With HSE06, we obtain for interstitial W diffusion in sinoite (Si2N2O) (path: the lowest for long-range travel along one line, charge +2) (remark: a change of spin could lower the barrier; the supercell may bias an open shell's anisotropy; not checked against measurements) a lowest principal value of the elastic dipole difference, saddle point minus orientation-averaged ground state (positive = expansive) of -2.5 eV, a ΔP2 (ΔP1 ≤ ΔP2 ≤ ΔP3), principal values of the saddle-point elastic dipole minus the orientation-averaged ground-state dipole, positive = expansive of 3.8 eV and a largest principal value of the saddle-point elastic dipole tensor relative to the orientationally averaged ground-state dipole tensor (positive for lattice expansion) of 7.5 eV.
With r²SCAN, we obtain for N migration by the interstitial mechanism in wurtzite BeO [P63mc] (path: the lowest for long-range travel, charge -1) (remark: not checked against measurements) a lowest principal value of the elastic dipole difference, saddle point minus orientation-averaged ground state (positive = expansive) of -9.5 eV, a ΔP2 (ΔP1 ≤ ΔP2 ≤ ΔP3), principal values of the saddle-point elastic dipole minus the orientation-averaged ground-state dipole, positive = expansive of -5.8 eV and a largest principal value of the saddle-point elastic dipole tensor relative to the orientationally averaged ground-state dipole tensor (positive for lattice expansion) of 15.3 eV.
With HSE06, we obtain for interstitial Br diffusion in α-quartz GeO2 (path: the lowest for long-range travel along one line, charge +1) (remark: not checked against measurements) a lowest principal value of the elastic dipole difference, saddle point minus orientation-averaged ground state (positive = expansive) of -2.7 eV, a ΔP2 (ΔP1 ≤ ΔP2 ≤ ΔP3), principal values of the saddle-point elastic dipole minus the orientation-averaged ground-state dipole, positive = expansive of 3.1 eV and a largest principal value of the saddle-point elastic dipole tensor relative to the orientationally averaged ground-state dipole tensor (positive for lattice expansion) of 5.3 eV.
With r²SCAN, we obtain for interstitial Pd diffusion in InP (path: the lowest for long-range travel, charge 0) (remark: this method missed its lab check) a lowest principal value of the elastic dipole difference, saddle point minus orientation-averaged ground state (positive = expansive) of -1.7 eV, a ΔP2 (ΔP1 ≤ ΔP2 ≤ ΔP3), principal values of the saddle-point elastic dipole minus the orientation-averaged ground-state dipole, positive = expansive of 0.1 eV and a largest principal value of the saddle-point elastic dipole tensor relative to the orientationally averaged ground-state dipole tensor (positive for lattice expansion) of 2.3 eV.
Calculations on v_Mg-mediated Li_Mg diffusion in MgO (path: the lowest for long-range travel, charge -3) with HSE06 (remark: the pair may not be bound; a rival form or path lies close; not checked against measurements) yield a lowest principal value of the elastic dipole difference, saddle point minus orientation-averaged ground state (positive = expansive) of -0.2 eV, a ΔP2 (ΔP1 ≤ ΔP2 ≤ ΔP3), principal values of the saddle-point elastic dipole minus the orientation-averaged ground-state dipole, positive = expansive of 4.7 eV and a largest principal value of the saddle-point elastic dipole tensor relative to the orientationally averaged ground-state dipole tensor (positive for lattice expansion) of 13.4 eV.
With PBEsol, we obtain for interstitial Br diffusion in A-La2O3 (path: the lowest for long-range travel within one plane, charge -1) (remark: not checked against measurements) a lowest principal value of the elastic dipole difference, saddle point minus orientation-averaged ground state (positive = expansive) of -9.2 eV, a ΔP2 (ΔP1 ≤ ΔP2 ≤ ΔP3), principal values of the saddle-point elastic dipole minus the orientation-averaged ground-state dipole, positive = expansive of -0.5 eV and a largest principal value of the saddle-point elastic dipole tensor relative to the orientationally averaged ground-state dipole tensor (positive for lattice expansion) of 11.1 eV.
With HSE06, we obtain for interstitial Hf diffusion in θ-Al2O3 [C2/m] (path: the lowest for long-range travel along one line, charge +2) (remark: depends on the cell's size; a rival form or path lies close; not checked against measurements) a lowest principal value of the elastic dipole difference, saddle point minus orientation-averaged ground state (positive = expansive) of -24.3 eV, a ΔP2 (ΔP1 ≤ ΔP2 ≤ ΔP3), principal values of the saddle-point elastic dipole minus the orientation-averaged ground-state dipole, positive = expansive of -14.4 eV and a largest principal value of the saddle-point elastic dipole tensor relative to the orientationally averaged ground-state dipole tensor (positive for lattice expansion) of 7.2 eV.
With PBEsol, we obtain for interstitial F diffusion in ZnTe (path: the lowest for long-range travel, charge -1) (remark: not checked against measurements) a lowest principal value of the elastic dipole difference, saddle point minus orientation-averaged ground state (positive = expansive) of -3.0 eV, a ΔP2 (ΔP1 ≤ ΔP2 ≤ ΔP3), principal values of the saddle-point elastic dipole minus the orientation-averaged ground-state dipole, positive = expansive of -2.8 eV and a largest principal value of the saddle-point elastic dipole tensor relative to the orientationally averaged ground-state dipole tensor (positive for lattice expansion) of 5.0 eV.
With DD-r2SCAN, we obtain for La migration by the vacancy mechanism in zinc-blende AlAs [F-43m] (path: the lowest for long-range travel, on Al's site, paired with a vacancy of Al, charge -3) (remark: not checked against measurements) a lowest principal value of the elastic dipole difference, saddle point minus orientation-averaged ground state (positive = expansive) of -12.7 eV, a ΔP2 (ΔP1 ≤ ΔP2 ≤ ΔP3), principal values of the saddle-point elastic dipole minus the orientation-averaged ground-state dipole, positive = expansive of 1.5 eV and a largest principal value of the saddle-point elastic dipole tensor relative to the orientationally averaged ground-state dipole tensor (positive for lattice expansion) of 3.0 eV.